r2SCAN+rVV10 run on CsTeO3F [P21/c], (001) surface finished: E_vac − E_VBM = 6.3 eV
r²SCAN run on GdHf16(PN4)(CN2)9N14 [P3] finished: incompressibility = 173 GPa
r2SCAN+rVV10 run on Pb2Zr6N5 [R-3m, #166] finished: theoretical band-gap energy = 0.0 eV
r2SCAN+rVV10 run on Li2CaMg2HfN4 [P-3m1, #164] finished: heat of formation = -1.2 eV atom⁻¹
GGA-PBEsol run on U3Ni3Sb4 [I-43d, #220] finished: net magnetic moment μ = 0.6 μB per atom
r2SCAN+rVV10 run on spinel CdSc2Se4 finished: heat of formation = -1.6 eV atom⁻¹
r²SCAN run on Cs4Cd6S9 [P-1, #2] finished: mean atomic volume = 30 Å³ per atom
r²SCAN run on Y2CrO6 [P2_1/m, #11] finished: energy relative to the most stable decomposition products = -35 meV per atom
r2SCAN+rVV10 run on Sr4Zn2Sb2S3 [P-3m1, #164] finished: net magnetic moment μ = 0.0 μB per atom
r²SCAN run on HfTiB4 [P6/mmm], neutral B vacancy finished: neutral vacancy formation energy E_f for the highest-electronegativity element = 3.23 eV, M_tot(with vacancy) − M_tot(pristine) = 0.00 μB
r²SCAN run on ScAgSi [F-43m] finished: theoretical band-gap energy = 0.4 eV
r2SCAN+rVV10 run on Cs2MgSnS4 [C2, #5] finished: heat of formation = -1.3 eV atom⁻¹
r²SCAN run on Ti2TaRe2Ag2 [I4/mmm, #139] finished: heat of formation = -0.3 eV atom⁻¹
r²SCAN run on (100)-oriented WRh4Zn3 surface [P4/mmm, #123] (remark: on the RhZn side of (100), next to Rh) finished: E_a(H2* dissociation, r2SCAN) = 0.04 eV, DFT-r2SCAN energy of side-by-side H2 dissociation products = -0.73 eV, transition-state energy E_TS for dissociative adsorption of H2 (r²SCAN) = -0.60 eV
r²SCAN run on Lu6Nb2C7 [Fm-3m], (100) surface finished: surface energy σ = 1.3 J/m2
r2SCAN+rVV10 run on (10-12)-oriented Ca15Mg6Sb4As2S12 surface [P3, #143] finished: surface energy σ = 0.6 J/m2
HSE06 with spin-orbit coupling where it matters, at 300 K run on AgMgBeAlSe4 [I-4, #82] finished: hole density-of-states effective mass (HSE06) = 1.41 m_0
r²SCAN run on TlHgGe2O7 [Imma] finished: mean atomic volume = 11 Å³ per atom
r2SCAN+U+rVV10 run on NaFe(CO3)(SeO3) [R3, #146] finished: incompressibility = 70 GPa
r²SCAN run on V2Si3As [P4/nmm, #129] finished: theoretical band-gap energy = 0.0 eV
r²SCAN run on Mg6Ni13Rh3Si7 [R3m] finished: net magnetic moment μ = 0.0 μB per atom
r2SCANh run on MgZn3TeS3 [R3m, #160] finished: heat of formation = -1.0 eV atom⁻¹
HSE06+D3 run on SrLaPTe [R3m] finished: mean atomic volume = 30 Å³ per atom
HSE06 (on a learned potential's structures, which DFT didn't relax again where its forces were small, with any size correction from that potential's own relaxations, and in HSE06's lattice) run on Sr2ZnO3 [C2/c, #15] (remark: here with no correction for the supercell's size) finished: HSE06-calculated migration energy E_m of Cu_i along the easiest route = 0.84 eV